Computed values

HSE06 on r2SCAN geometries run on amorphous indium gallium zinc oxide with an atomic ratio of In:Ga:Zn = 3:1:1, Ga atom (with a share of the trapped electrons; neighbours O at 1.86, 1.89 and 1.94 Å; nearest metal In at 2.71 Å; 1.7 Å from the defect) at an O vacancy (charge 0; the missing O was bonded to 3 In and 1 Ga; nearest metals In at 1.7 Å, Ga at 1.7 Å, In at 2.6 Å, In at 2.8 Å and In at 3.5 Å) (remark: such values missed their lab check; a learned potential made the glass) finished: quadrupole interaction constant C_Q of the ⁷¹Ga nucleus = 15.7 MHz, EFG tensor asymmetry = 0.58
r2SCAN run on amorphous InGaZnO4 (cooled at 270 K/ps), Ga atom (bonded to 4 O at 1.83 to 1.85 Å), defect-free, quenched sample 1 (remark: such values missed their lab check; a learned potential made the glass) finished: quadrupole interaction constant C_Q of the ⁷¹Ga nucleus = -15.0 MHz, EFG tensor asymmetry = 0.58